compound & space group & functional & remark & B/G ratio & longitudinal elastic wave velocity (v$_l$) [km/s] & sound velocity v$_T$ (shear mode) [km/s] & average speed of sound [km/s] & Debye temperature T$_D$ [K] & lower limit of lattice thermal conductivity [W/(m·K)] \\
\hline
KGd$_2$CuMo$_4$O$_{16}$ & #15 & r2SCAN & - & 1.97 & 4.26 & 2.34 & 2.61 & 326 & 0.88 \\
La$_4$PdSe$_2$S & #10 & r²SCAN+rVV10 & metallic, and in good metals electrons carry most of the heat & 2.37 & 4.20 & 2.18 & 2.44 & 241 & 0.52 \\